When the reaction O-[C6H15Si]* + Ru(EtCp)2 → O-Ru(EtCp)* + [C6H15Si]EtCp (Ru(EtCp)2 = bis(ethylcyclopentadienyl)ruthenium) at a full inhibitor layer of (tert-butyl)(dimethylamino)dimethylsilane (bound by SiMe2(tBu)(NMe2) + H* → SiC6H15* + C2H7N; 2.1 per nm²), less one molecule per cell, on amorphous SiO₂ with 4.1 OH/nm² (in-plane cell area 1.45 nm², pressure of the gas 10 Pa) is calculated with transition-state theory on optB88-vdW//r2SCAN+rVV10 (remark: not checked against measurements; from a constrained structure, not a true saddle; one patch of a glass that a learned potential made; the slab has a lower form; with estimated vibrations), the decadic logarithm of the rate coefficient in s⁻¹ for reaction out of the adsorbed state at 250 °C is -38.1.